Computed values

Mg2Ni12P7 [P-6], (12-31) surface by RPBE -> adsorption energy of atomic carbon at the GGA-RPBE level 2.80 eV, adsorption energy of atomic oxygen at the GGA-RPBE level -0.28 eV, difference in energy of adsorption (C minus O) at the GGA-RPBE level 3.08 eV
(131) PrCoGe2 surface [No. 63] by RPBE -> adsorption energy of atomic carbon at the GGA-RPBE level 3.12 eV
(10-1) V2S3 surface [No. 11] by RPBE -> adsorption energy of atomic carbon at the GGA-RPBE level 3.39 eV
(0001) Nb2PtS6 surface [No. 164] by RPBE -> adsorption energy of atomic carbon at the GGA-RPBE level 4.48 eV, CH3 adsorption energy using the revised PBE functional of Hammer, Hansen and Nørskov 0.63 eV, ΔE(*C) − ΔE(*CH3) (GGA-RPBE) 3.85 eV
Rh5Bi8 [No. 2] by RPBE -> adsorption energy of atomic carbon at the GGA-RPBE level 3.53 eV
(331) Li5IrPd4In6 surface [No. 216] by RPBE -> adsorption energy of atomic carbon at the GGA-RPBE level 2.77 eV
(101) NdNiGe surface [No. 62] by RPBE -> adsorption energy of atomic carbon at the GGA-RPBE level 2.61 eV
ErPdGa2 [Cmcm], (010) surface by RPBE -> adsorption energy of atomic carbon at the GGA-RPBE level 2.30 eV